DFT results

According to HSE03, an isolated sheet of niobium titanium molybdenum sulfide NbTi2Mo2S10 (Cm, #8) (2 layers) has a density of states within about 0.2 eV of the Fermi level of 0.365 states/eV per atom.

At the BEEF-vdW level, a (010) slab of nickel silver selenide NiAgSe3 (C2/m, #12) (11.6 Å film) shows a density of states within about 0.2 eV of the Fermi level of 0.699 states/eV per atom.

According to DFT-PBEsol, α″-Fe8N has a density of states within about 0.2 eV of the Fermi level of 0.801 states/eV per atom, a spin polarisation near the Fermi level of -13.62 % and a largest spin moment on one atom of 2.784 μB. In experiments on it, the ordered moment is 2.8 μB (α'', powder, for Fe, 298 K, average over Fe sites, approximate, neutron diffraction).

At the r2SCAN+SOC level, a (001) slab of Mg-Y-Rh compound MgYRh (Pnma, #62) (12.7 Å film) shows a density of states within about 0.2 eV of the Fermi level of 0.512 states/eV per atom.

At the DFT (r2SCAN) level, a (010) slab of Hf-Ga compound Hf5Ga (Cmmm, #65) (6.5 Å film) shows a density of states within about 0.2 eV of the Fermi level of 1.761 states/eV per atom.

According to DFT (r2SCAN), the (10-10) surface of Mg2FeGa3 (P63/mmc) (9.0 Å film) has a density of states within about 0.2 eV of the Fermi level of 0.406 states/eV per atom, a spin polarisation near the Fermi level of -18.65 % and a largest spin moment on one atom of 2.670 μB.

At the DFT-PBEsol level, a (101) slab of Hf-Cu-Zn compound Hf4CuZn (P4/mcc, #124) (5.9 Å film) shows a density of states within about 0.2 eV of the Fermi level of 1.292 states/eV per atom.

At the HISS level, a (100) slab of Ag-Cu-Al compound AgCu4Al2 (I4/mmm, #139) (6.0 Å film) (remark: doubtful: the cells may differ in a second way, such as a distortion that only some of them made, so their differences needn't come from the stated change) shows a density of states within about 0.2 eV of the Fermi level of 0.258 states/eV per atom.

According to SG4, a (101) slab of Sr-Pd-Ga compound Sr2PdGa10 (I4/mmm, #139) (4.3 Å film) has a density of states within about 0.2 eV of the Fermi level of 0.512 states/eV per atom.

According to DFT (r2SCAN), Y2GeSb (Cmcm, #63) has a density of states within about 0.2 eV of the Fermi level of 0.333 states/eV per atom.

According to DFT-PBEsol, a (100) slab of tantalum nitride Ta4N5 (I4/m, #87) (10.2 Å film) has a density of states within about 0.2 eV of the Fermi level of 0.266 states/eV per atom.

According to DFT (r2SCAN), a (100) slab of Au-Cu-Sn-Bi compound Au2Cu2SnBi (I4mm, #107) (4.2 Å film) (remark: doubtful) has a density of states within about 0.2 eV of the Fermi level of 0.276 states/eV per atom.

At the optPBE-vdW level, a (110) slab of gold zinc germanide Au5Zn4Ge (P4/mmm, #123) (6.8 Å film) shows a density of states within about 0.2 eV of the Fermi level of 0.383 states/eV per atom.

According to r2SCAN+D3(BJ), Ca2Zn2SiGe(11-20) (P-6m2, #187) (6.3 Å film) has a density of states within about 0.2 eV of the Fermi level of 0.472 states/eV per atom.

According to hybrid DFT (HSE06), a (100) slab of barium rhodium gallium arsenide BaRh2GaAs (I4mm, #107) (6.3 Å film) has a density of states within about 0.2 eV of the Fermi level of 0.580 states/eV per atom.

At the DFT (r2SCAN) level, a (110) slab of V-W-Mn compound V4W3Mn (P4/mmm, #123) (8.5 Å film) shows a density of states within about 0.2 eV of the Fermi level of 0.794 states/eV per atom.

At the MS-B86bl level, the Ti-Fe-In compound Ti2FeIn (P4/mmm, #123) shows a density of states within about 0.2 eV of the Fermi level of 0.912 states/eV per atom and a mean Fermi velocity of 2.140 10⁵ m/s.

According to DFT-PBEsol, a (101) slab of europium cobalt phosphide EuCo2P2 (I4/mmm, #139) (10.6 Å film) has a density of states within about 0.2 eV of the Fermi level of 1.247 states/eV per atom, a spin polarisation near the Fermi level of 57.69 % and a largest spin moment on one atom of 6.648 μB.

At the HISS level, a (100) slab of Ca-Ru-Ga compound CaRuGa2 (Pnma, #62) (11.0 Å film) shows a density of states within about 0.2 eV of the Fermi level of 0.278 states/eV per atom.

At the DFT-PBEsol level, Ti6C2N(001) (P42/mnm, #136) (9.2 Å film) shows a density of states within about 0.2 eV of the Fermi level of 0.915 states/eV per atom.

At the hybrid DFT (HSE06) level, MgNb2Ir2 (P4/mbm) shows a density of states within about 0.2 eV of the Fermi level of 0.493 states/eV per atom.

At the hybrid DFT (HSE06) level, the hafnium nickel silicide Hf2NiSi2 (P4/mbm, #127) shows a density of states within about 0.2 eV of the Fermi level of 0.276 states/eV per atom.

According to DFT (r2SCAN), BaIr2BAs (I4mm, #107) has a density of states within about 0.2 eV of the Fermi level of 0.275 states/eV per atom.

According to DFT (LDA), the (11-20) surface of ZrAgAl (P-6m2) (6.7 Å film) has a density of states within about 0.2 eV of the Fermi level of 0.949 states/eV per atom.